First-principles data

ωB97X-D3(BJ) predicts that gaseous Ru(N2)⁺ (quartet, cation of: (dinitrogen)ruthenium) has a zero point energy (ZPE) of 0.198 eV. ωB97X-D3(BJ) predicts that gaseous SnEtCl⁻ (doublet, anion of: chloro(ethyl)tin) has a zero point energy (ZPE) of 1.763 eV. ωB97X-D3(BJ) predicts that gaseous SO2Cl2⁻ (doublet, anion of: sulfuryl chloride) has a zero point energy (ZPE) of 0.277 eV, an ω<sub>min</sub> (harmonic) of 91 1/cm and a highest harmonic vibrational frequency of 1364 1/cm. ωB97X-D3(BJ) gives gaseous MoCl(CO)2⁻ (triplet, anion of: dicarbonylchloromolybdenum) a zero point energy (ZPE) of 0.461 eV, an ω<sub>min</sub> (harmonic) of 50 1/cm and a highest harmonic vibrational frequency of 1952 1/cm. ωB97X-D3(BJ) gives gaseous LaCl2(OiPr)⁻ (doublet, anion of: dichloro(isopropoxo)lanthanum) a zero point energy (ZPE) of 2.694 eV. ωB97X-D3(BJ) gives gaseous Ir(PF3)3⁻ (singlet, anion of: tris(trifluorophosphine)iridium) a zero point energy (ZPE) of 0.834 eV. ωB97X-D3(BJ) predicts that gaseous WOF4(NHMe2)⁻ (doublet, anion of: (dimethylamine)tetrafluorooxotungsten) has a zero point energy (ZPE) of 2.918 eV. ωB97X-D3(BJ) predicts that gaseous CaH2 (name: calcium dihydride) has a zero point energy (ZPE) of 0.169 eV. ωB97X-D3(BJ) predicts that gaseous AlMe2(NiPr2)⁺ (doublet, cation of: (diisopropylamido)dimethylaluminium) has a zero point energy (ZPE) of 7.274 eV. ωB97X-D3(BJ) predicts that gaseous Sc(SH)2⁻ (singlet, anion of: bis(sulfanyl)scandium) has a zero point energy (ZPE) of 0.429 eV, an ω<sub>min</sub> (harmonic) of 67 1/cm and a highest harmonic vibrational frequency of 2498 1/cm. ωB97X-D3(BJ) gives gaseous BH3(OH2)⁺ (doublet, cation of: aquatrihydridoboron) a zero point energy (ZPE) of 1.430 eV, an ω<sub>min</sub> (harmonic) of 233 1/cm and a highest harmonic vibrational frequency of 3795 1/cm. ωB97X-D3(BJ) gives gaseous PBr3⁺ (doublet, cation of: phosphorus tribromide) a zero point energy (ZPE) of 0.116 eV.